{"compound": "MnAl12", "space_group": "Im-3", "system": "Fe at the Mn position, substitution level 1/4", "method": "PBEsol", "density of states within about 0.4 eV of the Fermi level [states/eV per atom]": 0.304}
{"compound": "corundum-type V2O3", "space_group": "R-3c", "system": "(11-20) surface, 9.5 Å film", "method": "r2SCAN+D3(BJ)-ATM", "density of states within about 0.2 eV of the Fermi level [states/eV per atom]": 0.354, "spin polarisation near the Fermi level [%]": 100, "largest spin moment on one atom [μB]": 1.839}